{"formula": "polar orthorhombic (Pca21) HfO2 with La on 6.25% of the cation sites, Gd on 6.25% of the cation sites and compensating vacancies on 3.12% of the O sites", "case": "stress-free, one quasi-random Hf28La2Gd2O62 cell", "xc": "r2SCAN+rVV10", "remark": "not checked against measurements", "lattice constant a [Å]": 5.243, "lattice constant b [Å]": 5.092, "lattice constant c [Å]": 5.135}
{"formula": "single Cs atom adsorbed on unsupported monolayer h-BN with an O-substituted B vacancy (3 rim sites occupied by O)", "case": "adsorption configuration, supercell of 71 atoms excluding the adatom", "xc": "HSE06+rVV10 on r2SCAN+rVV10 geometries", "highest filled level relative to the vacuum (on the atom's side) [eV]": -2.27, "lowest empty level relative to the vacuum (on the atom's side) [eV]": -1.77}
{"formula": "CH2CCHCCH(ads) → CH2CCHC(ads) + CH(ads) on NiSi(010) (Ni–Si termination, axis order b < a < c)", "xc": "rev-vdW-DF2", "remark": "this method missed its lab check", "activation barrier from the adsorbed reactant [eV]": 1.66, "energy of the transition state relative to the gas-phase reactant [eV]": -2.82}
{"formula": "Sn substituting for Ga, with H added, near the a-SiO2/a-InGaZnO4 interface", "case": "0.2 Å from interface 1 on the amorphous InGaZnO4 side", "xc": "r2SCAN meta-GGA", "remark": "one site in one model; this method missed its lab check", "O-H bond length (charge state +2) [Å]": 1.007, "harmonic O-H stretch wavenumber (charge state +2) [cm-1]": 2881, "anharmonic O-H stretch wavenumber (charge state +2) [cm-1]": 2414, "harmonic O-D stretch wavenumber (charge state +2) [cm-1]": 2097, "anharmonic O-D stretch wavenumber (charge state +2) [cm-1]": 1857}